* Ti(10-10) on PbClF(001): r²SCAN+rVV10 d_min (film–substrate) 2.40 Å, interfacial dipole energy -1.21 eV
* Im-3m Mo(110) on P3121 AlPO4(0001): r²SCAN+rVV10 d_min (film–substrate) 2.17 Å
* La2BiO2(101) on GaP(110), fit 2: r²SCAN+rVV10 d_min (film–substrate) 1.93 Å, interfacial dipole energy -2.21 eV
* CuS2(110) on Li2Te(110), fit 2: r²SCAN+rVV10 d_min (film–substrate) 2.35 Å, interfacial dipole energy 1.12 eV
* Ti3AlC2(0001) on AlGaN2(010) [wurtzite (10-10)], fit 4: r²SCAN+rVV10 d_min (film–substrate) 2.10 Å, interfacial dipole energy 0.686 eV
* Pm-3m TmMg(100) on Fm-3m SrO(100): r²SCAN+rVV10 d_min (film–substrate) 2.23 Å, interfacial dipole energy 2.74 eV
* Al(111) on rhombohedral Al2O3(0001): r²SCAN+rVV10 d_min (film–substrate) 2.01 Å, interfacial dipole energy 0.561 eV
* Hf(10-10) on AlGaN2(110) [wurtzite (10-10)], fit 2: r²SCAN+rVV10 d_min (film–substrate) 2.03 Å, interfacial dipole energy -0.217 eV
* P63/mmc Ho(10-10) on F-43m ZnS(100): r²SCAN+rVV10 d_min (film–substrate) 2.70 Å, interfacial dipole energy -2.57 eV
* Pt(100) on CeO2(111): r²SCAN+rVV10 d_min (film–substrate) 2.08 Å, interfacial dipole energy 1.30 eV
* Ru(0001) on Sc2Te3(001): r²SCAN+rVV10 d_min (film–substrate) 2.62 Å, interfacial dipole energy 0.544 eV
* Fm-3m Ag(100) on I-42d CuBS2(110): r²SCAN+rVV10 d_min (film–substrate) 2.56 Å, interfacial dipole energy -0.0570 eV
* Fm-3m PbF2(111) on Fd-3m C(111): r²SCAN+rVV10 d_min (film–substrate) 1.46 Å
* α-W(100) on NaF(100): r²SCAN+rVV10 d_min (film–substrate) 2.34 Å, interfacial dipole energy 3.30 eV
* NiTe2(0001) on MoO3(100): r²SCAN+rVV10 d_min (film–substrate) 3.03 Å, interfacial dipole energy -2.00 eV
* NiSi2(111) on cubic ZnS(111)B, fit 3: r²SCAN+rVV10 d_min (film–substrate) 2.17 Å, interfacial dipole energy -0.962 eV